Computed values

## an O vacancy with 2 N in place of 2 O beside it near the interface of amorphous SiO2 on amorphous InGaZnO4, 3.3 Å into the amorphous InGaZnO4 from interface 1
HSE06 results
remark: one site in one model
net spin magnetic moment in charge state +4: 2 μB
Hirshfeld spin population of the most spin-polarized atom, N, charge state +4: 1.06 μB

## C interstitial (C_i) near the interface, nitrided SiO$_2$ on 4H-SiC polar faces, 0.6 Å into the amorphous SiO2 from interface 2, the C face, (000-1), of 4H-SiC against nitrided SiO2, bonded to 1 N + 1 O + 1 Si at charge +2, bonded to 1 N + 1 O + 2 Si at charge -2
HSE06 results
remark: one site in one model
net spin magnetic moment in charge state -2: 0.00 μB
shortest bond length of the C atom, to O, charge state -2: 1.391 Å
IAO partial charge on C (charge state -2): -0.14 e